Computed values

With r2SCAN, we obtain for a Zn atom (bonded to 3 O; to 4 O without the defect; 2.47 Å from the defect) at an O vacancy (charge 0; the missing O was bonded to 2 In and 1 Zn; nearest metals In at 2.1 Å, In at 2.2 Å, Zn at 2.5 Å, Zn at 2.8 Å and Zn at 3.6 Å) in low-density amorphous InGaZnO4 (4.75 g/cm³) (remark: such values missed their lab check; a learned potential made the glass) a quadrupole coupling C_Q of ⁶⁷Zn of 57.4 MHz and a field-gradient asymmetry η of 0.32.